Simulation summary

Sc2InN3 [P-3m1], neutral N vacancy (site 4 of 4), 36-atom cell / PBE / mean radial displacement of the defect's first coordination shell (positive outward) 0.024 Å / greatest distance moved by any host atom 0.056 Å
ordered MoSe0.5S1.5, ultrathin sheet / PBE / ionization energy 5.75 eV
ZrSnSe4, ultrathin sheet / PBEsol / mean density of states in a window of roughly ±0.4 eV centred on EF 0.229 states/eV per atom
wurtzite AlAs [P63mc], Pb substituting for Al, 25% Pb / LDA / calculated widest gap in the density of states around EF 0.354 eV / calculated occupied-unoccupied gap 0.000 eV; vs lab value: undoped AlAs (zincblende, F-43m): band gap 2.15 eV (298 K)
GaS (gallium(II) sulfide) [R3m, #160], ultrathin sheet, 3-layer / PET-MAD-S 1.6+D3(BJ) (machine-learned potential) / cleavage energy Ecl 0.30 J/m²
ordered Zn0.75Cd0.25S0.75Se0.25 [Cm, #8] / PBEsol / mass per unit volume 4.705 g cm⁻³ / mean NN distance 2.364 Å / unit-cell parameter a 14.49 Å / b lattice parameter 3.912 Å / lattice parameter c 6.800 Å / lattice angle β of the conventional cell 117.7 deg
Ga2AlSb3 [Cm, #8], neutral antimony vacancy (next to 1 Al and 3 Ga), 30-atom simulation cell, with respect to the elemental phases / PBEsol (remark: doubtful) / E_form 2.90 eV
GaSb (gallium antimonide) [I-4m2, #119] / r2SCAN / unit-cell parameter a 5.470 Å / lattice parameter c 3.133 Å
BaMg4Y [P-6m2, #187] / WC / ΔHf -0.06 eV per atom
Ba2ZrSnO6 [P4/mmm, #123], neutral oxygen vacancy (next to 2 Zr), 30-atom simulation cell, with respect to the elemental phases / PBE+rVV10L (remark: doubtful: it includes the strain energy of another functional's geometry) / E_form 6.57 eV
MnBi2S4 [R-3m, #166] / LDA / directionally averaged hole effective mass (harmonic mean) 0.443 m₀ / largest local magnetic moment (spin contribution) 4.656 Bohr magnetons
VF2 (vanadium(II) fluoride) [P42/mnm, #136], (001) surface, 8.1 Å thick / PW91 / workfunction 2.49 eV